Calculated properties

| Crystal | Symmetry | Functional | Result |
|---|---|---|---|
| Cs2PbNp3S8 | R3m | r2SCAN+rVV10 | electron eff. mass (ab plane) 17 m_e; effective mass of electrons along the crystallographic c axis 23 m_e |
| RaCrTeO6 | C2 | DFT-r2SCAN | electron m* at 6° relative to [101] 6.7 m_e; electron m* at 2° relative to [10−1] 46 m_e |